Formula; Case; Method; Remark; Result
intermediate in the aqueous oxidation of the Si-H bond of SiH(SiH3)F-H (a cluster model of silicon) by peracetic acid; "3 further explicit waters, etchant at 1 mol/L, multistep oxidation; at this point: adduct"; ωB97M-V/SMD//B3LYP-D4; -; "Si-H Wiberg bond order (bond to the leaving group) 0.90; q_IAO(central Si) 0.92 e; charge of the departing H atom in the intrinsic atomic orbital basis -0.19 e; Wiberg bond index of the newly formed Si–O bond 0.37"
indium zinc oxide (amorphous, 2 In per 1 Zn); "O atom (neighbours Zn at 1.96 Å (which has 4 O), In at 2.18 Å (5 O), In at 2.19 Å (6 O), In at 2.20 Å (5 O); 2.42 Å from the defect) at an O vacancy (charge +2; the missing O was bonded to 2 In and 2 Zn; nearest metals Zn at 2.1 Å, In at 2.4 Å, Zn at 2.5 Å, In at 2.7 Å and In at 3.2 Å), 1 eV broadening, energy scale calibrated to ZnO's measured peak"; LAK with a full core hole on r2SCAN geometries; "such values missed their lab check; a learned potential made the glass"; "oxygen K-edge photoabsorption onset (defined by σ reaching 0.25 Mb) 531.47 eV; O K-edge XAS intensity-weighted average energy (IWAE, 528–548 eV) 538.47 eV; location of the 1st of 4 maxima in the O K-edge absorption cross-section 534.1 eV; energy of the 2nd of 4 peaks in the O K-edge XANES 535.9 eV; photon energy at the 3rd of 4 O K-edge absorption maxima 538.3 eV; energy position of peak 4 of 4 in the O K-edge X-ray absorption near-edge structure 543.6 eV"
the reaction Si2H6* → 2 SiH3* on Si-terminated tetragonal MoSi2(112) precovered with 2.4 (CH3)3CN per nm²; 1.65 nm² cell; RPBE//rev-vdW-DF2; the reactant is unbound in this method, so this means little; ETS − EIS, with the adsorbed reactant as initial state 2.21 eV
amorphous indium gallium tin oxide (In:Ga:Sn = 1:1:1 in atomic ratio) with interstitial hydrogen; charge -1, with H bonded to Sn at 1.84 Å, Ga at 1.93 Å, and 2.38 Å from the nearest O; DFT (r2SCAN); "a learned potential made the glass; this method's wavenumbers just missed their lab check"; "maximum harmonic vibrational wavenumber of H 1506 1/cm; Bader charge of the hydrogen atom -0.44 e"
bare GaN(10-10); "surface Ga atom (bonded to 3 N, and to W of the adsorbate; 0.1 Å above the adsorbate-free surface's top heavy atom) beside reacted W(CO)6 (split into C6O5W (on Ga and N) and O (on Ga)), coverage 1.01 per nm²"; PBEsol ΔSCF on r2SCAN+rVV10 geometries; "its lab check passed, but had no case like this; other products may be lower"; Ga 2p3/2 binding energy shift relative to the substrate peak 0.64 eV
interstitial hydrogen near the interface between Si3N4 and Si(111); 4.1 Å into the Si from interface 2, bonded to 2 Si at charge +1, bonded to 1 Si at charge -1; HISS; "one site in one model; the same calculation in HSE06 missed its lab check"; ε(+1/0) − E_VBM, Si 1.10 eV
a 4-atom Ag cluster on bare rutile TiO2(110); unreacted with the surface; rev-vdW-DF2; "the same calculation in r2SCAN+rVV10 missed its lab check; depends on the slab's thickness"; E(heaped or upright) − E(flat-lying) 0.04 eV
gas-phase TS for protolytic formation of ZrCl2F2 from ZrCl3F and HF with release of HCl; singlet path; ωB97X-D3(BJ); -; "modulus of the imaginary frequency ω‡ 499 1/cm; Hirshfeld fragment charge (first reactant) 0.04 e"